[r²SCAN] amorphous InGaZnO₄ generated with a cooling rate of 270 K/ps, O atom (bonded to 1 In, 1 Ga and 2 Zn; 3.76 Å from the defect) at an O vacancy (charge +2; the missing O was bonded to 2 In and 1 Zn; nearest metals Zn at 2.0 Å, In at 2.5 Å, In at 2.6 Å, Zn at 2.8 Å and Zn at 3.0 Å) (remark: not checked against measurements; a learned potential made the glass; includes a lasting rearrangement of the glass; without the cell's charged background, about 0.2 eV higher per unit of positive charge; with the core hole its sign may differ): initial-state O 1s binding-energy shift (relative to its element's mean in the defect-free film) = 0.15 eV, initial-state O 1s binding-energy shift (relative to the same atom without the defect) = -0.01 eV
[r2SCAN+rVV10] clean TiN(100), surface Ti atom (bonded to 5 N, and to F of the adsorbate; 0.1 Å above the adsorbate-free surface's top heavy atom; one of 2 alike) beside reacted XeF2 (split into Xe (on Ti) and 2 × F (on Ti)), coverage 0.86 per nm² (remark: other products may be lower): shortest bond length Ti-N = 2.12 Å, longest bond length Ti-N = 2.26 Å, bond length Ti-F (to the adsorbate) = 1.82 Å
[B2GP-PLYP-D3(BJ)//ωB97X-D3(BJ)] reaction ClNO₂(g) + e⁻ → NO₂(g) + Cl⁻(g) (remark: not checked against measurements): thermochemical threshold energy at 0 K = -2.18 eV
[scalar-relativistic r2SCAN] free pair of neutral molybdenum and antimony atoms, lowest electronic state found, the interaction energy over the bare nuclei's repulsion (remark: not checked against measurements): screening function (0.35 Å apart) = 0.0954, screening function (0.4 Å apart) = 0.0748, screening function (0.45 Å apart) = 0.0603, screening function (0.5 Å apart) = 0.0498, screening function (0.6 Å apart) = 0.0344, screening function (0.7 Å apart) = 0.0233
[PBE0-D3(BJ)//ωB97X-D3(BJ)] gas-phase dissociative electron attachment e⁻ + Hf(CH2Ph)Cl3 → HfCl3 + CH2Ph⁻ (remark: not checked against measurements): thermochemical threshold energy at 0 K = 2.11 eV
[HSE06 on r2SCAN+rVV10 geometries] 180° polarization domain wall on the (110) plane of orthorhombic Hf₀.₇₅Zr₀.₂₅O₂ (space group No. 29, Pca2_1), with the tetragonal pattern kept and the polar layers shifted by half a cell, cations ordered with one Zr in each 12-atom cell (remark: not checked against measurements; the cell's two walls differ): wall energy = 361.2 mJ/m², barrier for the whole wall to move one step (with oxygen staying in its cation tetrahedron) = 26.7 mJ/m²
[LAK on r2SCAN geometries] amorphous In-Zn oxide (In:Zn = 1:5), Zn atom (bonded to 4 O; 3.59 Å from the defect) at an O vacancy holding one H (charge -1; as H on metal; the missing O was bonded to 4 Zn; nearest metals Zn at 1.8 Å, Zn at 1.9 Å, Zn at 2.2 Å, Zn at 2.8 Å and Zn at 3.4 Å) (remark: such values missed their lab check; a learned potential made the glass; it may ionize in a larger cell; metals trap two of the electrons, and in HSE06 such forms are almost never as stable as charge +1): quadrupole coupling C_Q of ⁶⁷Zn = -15.8 MHz
[r2SCAN+rVV10 on r2SCAN geometries] an extra Ru atom in amorphous Al3O3N, charge -1, Fermi level at mid-gap, mean over cells' lowest sites (remark: not checked against measurements; a learned potential made the glass): solution energy (against bulk Ru) = 5.35 eV, solution energy (against a free Ru atom) = -1.32 eV
[transition-state theory on r2SCAN+rVV10] α-cristobalite SiO₂(101) with single silanols (one OH per surface Si) at 4.9 per nm², reaction O-W(NtBu)2(NMe2)* + H2O → O-W(NtBu)2(OH)* + HNMe2 (co-reactant's ligand exchange; following O-H* + W(NtBu)2(NMe2)2 → O-W(NtBu)2(NMe2)* + HNMe2; the grafted W is bonded to one O of the surface), 1.63 nm² cell (remark: this method missed its lab check on barriers; the products lie above the transition state): log10 of the rate constant of crossing the barrier in s⁻¹ (from the adsorbed state, 300 °C) = 7.8, log10 of the rate constant of crossing the barrier in s⁻¹ (from the adsorbed state, 400 °C) = 8.4
[PBEsol ΔSCF on r2SCAN geometries] HfZrO4 in Pc, interstitial H next to interstitial O, polar orthorhombic phase, Hf and Zr in alternate (001) planes, charge -3, atom: Zr with 1 H at 1.93 Å and 8 O at 2.06 to 2.76 Å, 1.9 Å from the defect (remark: such values missed their lab check, which had only other elements): core-level Zr 3d binding-energy shift (relative to the perfect crystal) = -0.78 eV
[r2SCAN ΔSCF on r2SCAN+rVV10 geometries] bare Ir(111), surface Ir atom (bonded to 9 Ir, and to B of the adsorbate; 0.1 Å above the adsorbate-free surface's top heavy atom) beside reacted BCl3 (split into BCl2 (on Ir) and Cl (on Ir)), coverage 0.98 per nm² (remark: its lab check passed, but had no case like this; other products may be lower): core-level Ir 4f7/2 binding energy (from the Fermi level, calibrated to one measured line) = 60.58 eV, core-level Ir 4f7/2 binding-energy shift (relative to the substrate's own line) = -0.23 eV, initial-state part of the Ir 4f7/2 shift (relative to the substrate's own line) = -0.50 eV, final-state (screening) part of the Ir 4f7/2 shift (relative to the substrate's own line) = 0.27 eV
[r²SCAN] W at the Σ7 (21-30)[0001] symmetric tilt grain boundary in hcp Ru, one solute atom per 0.61 nm² (remark: not checked against measurements; the host has moments that may be an artifact): free-surface segregation energy from a substitutional site in bulk Ru (negative if bound) (solute at its most stable site on either fracture surface) = -0.30 eV
[PBEsol on r2SCAN geometries] interstitially incorporated Ni in amorphous CaMgSi₂O₆, charge 0, mean over cells (remark: not checked against measurements; a learned potential made the glass): barrier to migrate 10 Å from its lowest site = 1.90 eV
[optB88-vdW//rev-vdW-DF2] reaction MoO₂(CH₃)Cl* + H* → MoO₂Cl* + CH₄* on the Mo(321) surface (remark: the same calculation in rev-vdW-DF2 missed its lab check; the saddle is only one stage's, and another may be higher; DFT didn't follow the whole path): activation barrier from the separately adsorbed reactants = 1.29 eV
[rev-vdW-DF2] NF₃ adsorbed on the clean Ti(0001) surface, coverage 0.84 per nm², intact (remark: the same calculation in r2SCAN+rVV10 missed its lab check; the program warned about an electronic state; at best metastable, as a reacted form is lower in r2SCAN+rVV10): adsorption energy (negative if bound) = -0.35 eV
[r²SCAN] In-Ga-Zn oxide (amorphous, 1:3:2 metal atomic ratio), Ga atom (bonded to 4 O at 1.85 to 1.90 Å), defect-free, quenched sample 4 (remark: such values missed their lab check; a learned potential made the glass): quadrupole coupling C_Q of ⁷¹Ga = -9.1 MHz, field-gradient asymmetry η = 0.50
[DFT-LDA] rutile TiO2, (101) film at +3% biaxial strain, space group P1 (remark: not checked against measurements): strain energy relative to the stress-free cell = 61.3 meV per formula unit, mean in-plane stress (positive if tensile) = 9.7 GPa
[ωB97X-D3(BJ)] gaseous ZnFBr⁻, doublet, anion of: bromofluorozinc: zero-point energy = 0.050 eV
[CCSD(T)//ωB97X-D3(BJ)] gas-phase dissociative electron attachment e⁻ + YMeCl2 → YCl2 + CH3⁻ (remark: not checked against measurements): thermochemical threshold energy at 0 K = 2.84 eV
[HSE] magnesium oxide MgO, Va_{O} defect, charge +1, spin 1/2, about Oh symmetry, nucleus: O with 6 Mg at 2.09 to 2.11 Å, 4.65 Å from the atom with the most spin, mean of 12 alike: principal ¹⁷O hyperfine value (smallest in size) = -0.95 MHz, principal ¹⁷O hyperfine value (middle in size) = -0.97 MHz, principal ¹⁷O hyperfine value (largest in size) = -1.34 MHz, core-polarization part of the isotropic ¹⁷O hyperfine coupling = 0.04 MHz
[r2SCAN-D4//ωB97X-D3(BJ)] gas-phase ligand-exchange intermediate (reactants Ga(CH₃)₃ + AlI₃, products Ga(CH₃)₂I + Al(CH₃)I₂), singlet, with both the old and the new bonds (remark: not checked against measurements): enthalpy at 298 K relative to the separated reactants = -90.2 kJ/mol
[GGA-PBEsol] wurtzite-type AlN with boron substituted on 16.7% of the cation sites, (0001) film at -2% biaxial strain, one quasi-random Al40B8N48 cell, single domain (remark: the same calculation in r2SCAN+rVV10 missed its lab check; linear only in small strains; functionals disagree widely): piezoelectric constant d33,f of a clamped film (along its normal) = 1.50 pm/V
[scalar-relativistic r2SCAN] free pair of neutral scandium and iodine atoms, lowest electronic state found, spin-unrestricted: expectation value of S² (0.6 Å apart) = 0.00, expectation value of S² (0.7 Å apart) = 0.00, expectation value of S² (0.8 Å apart) = 0.00, expectation value of S² (0.9 Å apart) = 0.00, expectation value of S² (1 Å apart) = 0.00, expectation value of S² (1.1 Å apart) = 6.01
[rev-vdW-DF2] reaction Ti(C6H6)2(g) + 3 Al(CH3)3(g) → Al3Ti(s) + 7/2 C6H6(g) + 9 H2(g) (remark: this method missed its lab check, putting depositions too far uphill): electronic reaction energy = 2.02 eV, reaction free energy with each gas at 1 bar (200 °C) = -2.83 eV, reaction free energy with each gas at 1 bar (300 °C) = -3.57 eV, reaction free energy with each gas at 1 bar (400 °C) = -4.32 eV